Calculated properties

crystal  space group  system  theory  result
CS₂  Pbcn, orthorhombic  at 0.5 gigapascals  HISS  calculated smallest direct gap 4.248 eV; hole mass (harmonic mean over directions) 1.096 m_e
Al₂C₆Cl₁₀N₂S₄  P1̄, triclinic  at 0.5 gigapascals  LDA  mean electron mass 1.40 electron masses